| formula | space group | system | functional | remark | me* [m0] | measured |
|---|---|---|---|---|---|---|
| YScLa2O6 | P-3m1 | - | DFT (PBE) | - | 0.52 | - |
| TiO2 | P3221 | - | r2SCAN meta-GGA | - | 1.21 | TiO2 (anatase, I41/amd): electron mass = 1 m_e (single crystal) |
| InGaAl8Sb10 | Cm | - | DFT (PBE) | - | 0.07 | - |
| HfZr3S8 | P-42m | - | DFT (PBE) | - | 0.48 | - |
| Na4SSe | Amm2 | - | PW91 | - | 0.23 | - |
| NaSc2LiO4 | C2/m | - | DFT (PBE) | doubtful | 1.17 | - |
| In9Ga3Se6TeS5 | P31m | under biaxial strain of -3% in the (0001) plane, other dimensions fixed | PBE+D3(BJ) | - | 0.13 | - |
| CsRbSnF6 | P3m1 | +1% (10-10) biaxial strain | DFT (PBEsol) | - | 0.66 | - |